DFT results

Compound; Symmetry; Theory; Result
YMg2Au2Zn2; No. 166; r2SCAN meta-GGA; electronic density of states at the Fermi level N(E_F) 0.45 per eV per atom
KNi2(SeO4)2(OH)·H2O; No. 8; r²SCAN+U; "minimum H–O interatomic distance 0.97 angstrom; minimum Se–O interatomic distance 1.62 angstrom; minimum Ni–O interatomic distance 2.00 angstrom; minimum K–O interatomic distance 2.71 angstrom"